DFT results

α-cristobalite SiO2(101) with 4.9 single silanols per nm², etch step (*NH)2(*O)SiF + H2O(g) → (*NH)2SiF(OH) + *OH (H2O breaking the Si-O back bond; NH in place of two of the site's O neighbours), 1.63 nm² cell by r2SCAN+rVV10 (remark: this method missed its lab check on barriers) => energy barrier from the adsorbed reactants to the transition state 1.93 eV, barrier height relative to the separated reactants 1.22 eV, activation energy of the reverse reaction 1.09 eV
bare W(110), reaction [C2H3O2]* + MoF6 → F* + [C2H3O2]MoF5* at a full inhibitor layer of acetic acid (bound by AcOH → C2H3O2* + ½ H2; 7.4 per nm²), 1.48 nm² cell by r2SCAN+rVV10 (remark: not checked against measurements; the adsorbed precursor is ionized, so this holds only at about one per cell) => E_a from the adsorbed state 3.17 eV
OH-terminated α-Al2O3(0001) with a bridging-OH coverage of 15.3 per nm², reaction O-H* + O-Hf(NEtMe)3* → (O)2Hf(NEtMe)2* + HNEtMe (later ligand exchange; following O-H* + Hf(NEtMe)4 → O-Hf(NEtMe)3* + HNEtMe; the grafted Hf is bonded to one O and two OH of the surface), in-plane supercell area 1.37 nm² by ωB97M-V//r2SCAN+rVV10 (remark: r2SCAN+rVV10 missed its lab check on barriers) => forward activation energy 0.09 eV, energy barrier of the reverse surface reaction, from adsorbed products 0.31 eV, max(E_j − E_i) over all states i and later states j of the reaction path, including the desorbed state 1.08 eV
stepped (0001) surface of 4H-SiC (bilayer step height), all other surface sites capped by H, reaction SiHCl3(g) → SiCl3* + H* (dissociative adsorption; SiCl3 goes to the C atom and H to the Si atom) at an atom of a step's edge and the lower terrace's nearest (bare C and bare Si), in-plane supercell area 2.62 nm² by RPBE//r2SCAN+rVV10 (remark: r2SCAN+rVV10 missed its lab check on barriers) => activation barrier from the adsorbed state 0.51 eV, transition state energy with respect to the isolated reactants 0.72 eV, reverse reaction barrier 2.05 eV, E_a,overall (largest energy increase from any state to a later one) 0.72 eV